Simulation summary

- rock-salt ZnSe: r2SCAN mass density 6.380 g/cc, average nearest-neighbor distance ⟨d_NN⟩ 2.658 angstrom, cell length a 5.316 angstrom, d_min(Zn–any atom) 2.658 angstrom [experimental value: ZnSe (F-43m): density 5.33 g/cm³]
- MgPd5Al4 (space group P4/mmm): r2SCAN atomic volume 14.6 Å³ per atom